First-principles data

r2SCAN with HSE06 band edges run on La₂GaN₃ [#15], nitrogen-on-gallium antisite, μi fixed by the host's decomposition phases (remark: further charges may be stable) finished: formation energy E_f of the defect with charge -3 for a Fermi level at the top of the valence band = 9.00 eV
r2SCAN+U run on LiHgPu₂O₈ [#65] finished: modulus of the mercury nuclear quadrupole coupling e²Qq/h = 507 MHz, highest Hg NQR frequency = 254 MHz
r2SCAN with spin–orbit coupling run on ZrCoPt₂ [#123] finished: magnetic anisotropy constant K = 0.13 MJ/m³, MAE = 0.050 meV per magnetic atom
r2SCAN meta-GGA run on V₂FeB₂ [#71] finished: T_Curie = 351 K
HSE06 with spin–orbit coupling run on TeSe₅ [#5] finished: Seebeck coefficient at zero doping and 600 K with 1/τ(E) ∝ DOS(E) = -988 uV/K
r2SCAN meta-GGA run on Pd₆PtAg [#123] finished: magnon stiffness = 724 meV Å², exchange constant A = 5.8 pJ/m
r2SCAN meta-GGA run on Ba₂AuGe [#11], 197Au Mössbauer effect finished: Au quadrupole splitting = 4.86 mm/s, Au-site Vzz = 41.3 ×10²¹ V/m², quadrupole asymmetry parameter for gold = 0.83
r2SCAN meta-GGA run on SrCaZnP₂ [#36] finished: effective mass of the hole polaron = 0.58 m_e
r2SCAN meta-GGA run on Sr₅Ge₂Sb [#140] finished: closest Ge–Ge contact distance = 2.72 Å, Sr–Ge nearest-neighbor distance = 3.26 Å, Sr–Sb nearest-neighbor distance = 3.53 Å
HSE06 with spin–orbit coupling run on BaCaMgP2 [Cmc21] finished: 600 K conductivity-to-relaxation-time ratio (undoped) = 6.5e-06 ×10¹⁸ per Ω m s
HSE06 hybrid DFT run on Ca3Cu2Zn2As4 [P-3m1], La on Ca's site, site 1a at 0 0 0 (remark: further charges may be stable) finished: transition level ε(+1/0) measured from the VBM = 0.39 eV, transition level ε(+1/0) measured down from the CBM = 0.28 eV
DD-RSH-CAM run on SrCa₃Ge₂ [#26], vacant germanium site, 2a site at (0, 0.36, 0.76) (remark: further charges may be stable) finished: transition level ε(+2/+1) measured from the VBM = 0.59 eV, transition level ε(+2/+1) measured down from the CBM = 0.16 eV
r2SCAN meta-GGA run on Sr₃Au₂Al₄ [#12] finished: Au-site Vzz = -12.8 ×10²¹ V/m², quadrupole asymmetry parameter for gold = 0.65, modulus of the gold nuclear quadrupole coupling e²Qq/h = 169 MHz, highest Au NQR frequency = 90.4 MHz
r2SCAN+rVV10 with HSE06 band edges run on Sc₂GeTe₄ [#12], substitutional manganese impurity at the germanium site, at the chemical potential limit most favorable to the defect (remark: Its formation energy is below zero at every Fermi level, so either the crystal takes up this defect in bulk, or a competing phase that would limit it isn't listed) finished: formation energy E_f of the defect with charge 0 for a Fermi level at the top of the valence band = -0.16 eV
r2SCAN+rVV10 run on RbScAu₂Sb₂ [#164], 197Au Mössbauer effect finished: Au quadrupole splitting = 3.29 mm/s, Au-site Vzz = 31.0 ×10²¹ V/m², quadrupole asymmetry parameter for gold = 0.00
r2SCAN meta-GGA run on amorphous Ti1O1.71N0.19 on Ge7Sn (remark: a learned potential made the glass; this method failed its lab check) finished: gate insulator density ρ_ins = 3.338 g/cc, optical permittivity of the dielectric = 4.990
HSE06 with spin–orbit coupling run on Pb₃SnTe₄ [#221] finished: intrinsic carrier conc. (T = 300 K) = 4.1e+18 cm⁻³, intrinsic carrier conc. (T = 600 K) = 9.2e+18 cm⁻³, intrinsic carrier conc. (T = 900 K) = 1.9e+19 cm⁻³
r2SCAN with spin–orbit coupling run on LiCr2N3 [Cmcm] finished: magnetic anisotropy constant K = 0.062 MJ/m³, MAE = 0.012 meV per magnetic atom
r2SCAN with HSE06 band edges run on Sr2BN2F [Pnma], N on B's site (remark: further charges may be stable) finished: 0–0 transition energy for electron capture starting from charge state +2 = 2.43 eV
r2SCAN+U run on SrMo₃(BO₃)₄ [#1] finished: single-axis rms displacement u_rms (Sr, 298 K) = 0.087 Å, single-axis rms displacement u_rms (Mo, 298 K) = 0.061 Å, single-axis rms displacement u_rms (B, 298 K) = 0.074 Å, single-axis rms displacement u_rms (O, 298 K) = 0.090 Å
r2SCAN meta-GGA run on Rh3IrB3 [R-3], 193Ir Mössbauer spectrum finished: Ir quadrupole splitting = -0.12 mm/s, Ir-site Vzz = -0.81 ×10²¹ V/m², quadrupole asymmetry parameter for iridium = 0.00
r2SCAN meta-GGA run on SnV4O12 [C2], at 300 K finished: lattice component of thermal conductivity (κl) = 1.5 W/m-K, phonon thermal conductivity of the isotopically pure crystal = 1.6 W/m-K, lattice thermal conductivity including grain-boundary scattering (100 nm grains) = 1.4 W/m-K, lattice thermal diffusivity (D_lat) = 0.77 mm²/s, heat-capacity-weighted anharmonic phonon linewidth as a percentage of frequency = 2.9
r2SCAN meta-GGA run on Sc₂Ni₃PtSi₄ [#115] finished: Pt-site Vzz = -7.62 ×10²¹ V/m², quadrupole asymmetry parameter for platinum = 0.00
r2SCAN with spin–orbit coupling run on Rh₂Pd₅Pt₅ [#12] finished: magnetic anisotropy constant K = 1.34 MJ/m³, MAE = 0.75 meV per magnetic atom, magnetic anisotropy field HK = 7.9 T, magnetic hardness parameter √(K/(μ₀M_s²)) = 3.04, BH_max limit = 36 kJ/m³
r2SCAN with spin–orbit coupling run on Mn₂CoB₂ [#127] finished: orbital magnetic moment of manganese with spins along c = 0.013 μ_B, orbital magnetic moment of manganese with spins along the a axis = 0.011 μ_B
r2SCAN meta-GGA run on Ba₃Rh₂IrO₉ [#166] finished: T_Curie = 36 K, magnon stiffness = 220 meV Å², exchange constant A = 0.41 pJ/m
r2SCAN with spin–orbit coupling run on CaMn6As4 [P-6m2] finished: magnetic anisotropy constant K = -0.023 MJ/m³, MAE = -0.0045 meV per magnetic atom
r2SCAN meta-GGA run on PuNiIr [#74], 193Ir Mössbauer effect finished: Ir quadrupole splitting = -3.96 mm/s, Ir-site Vzz = -25.2 ×10²¹ V/m², quadrupole asymmetry parameter for iridium = 0.33
r2SCAN meta-GGA run on Gd₂OsIrP₂O₂ [#115] finished: modulus of the osmium nuclear quadrupole coupling e²Qq/h = 258 MHz, highest Os NQR frequency = 129 MHz, Ir-site Vzz = 17.7 ×10²¹ V/m², quadrupole asymmetry parameter for iridium = 0.00, modulus of the iridium nuclear quadrupole coupling e²Qq/h = 350 MHz, highest Ir NQR frequency = 175 MHz
r2SCAN+rVV10 run on Tl₂AgU₂S₆ [#12] finished: density of states at the Fermi level = 0.12 per eV per atom, bare electronic specific heat coefficient γ = 3.2 mJ/(mol K²)
HSE06 with a spin-orbit shift run on 2D heterostructure SnSb₂Te₄/Bi₂Se₃ (remark: unreliable, as it has next to no gap) finished: theoretical bandgap of Bi₂Se₃ = 0.792 eV, theoretical bandgap of SnSb₂Te₄ = 0.585 eV
HSE06 hybrid DFT run on K2LiCdF6 [Fm-3m] finished: magnitude of the largest Cd magnetic moment within atomic spheres = 0.22 μ_B, magnitude of the largest F magnetic moment within atomic spheres = 0.14 μ_B